Simulation summary

| Crystal | Symmetry | Case | Functional | Remark | Result |
|---|---|---|---|---|---|
| CoFeMnNi | Pmm2 | - | PET-OMat-S (machine-learned potential) | - | lowest optical phonon at the zone centre (negative if imaginary) 161.7 cm⁻¹ |
| ordered In0.375Al0.625Sb | Pm | neutral vacancy on the indium sublattice (VIn) (site 3 of 3), calculated in a cell of 32 atoms | GGA-PBEsol | - | mean outward shift of the defect site's first shell of neighbours -0.437 Å; largest shift of a host atom 0.511 Å |
| Sr2MnO4 | - | (001) film, about 12 Å thick, with Pb for the outermost Sr | r2SCAN meta-GGA | - | calculated band gap 0.00 eV |
| ordered Sc0.5In0.5N | R-3m | hafnium at the scandium position (HfSc), 1 out of 7 | GGA-PBEsol | doubtful: it includes the strain energy of another functional's geometry | substitution energy 1.00 eV |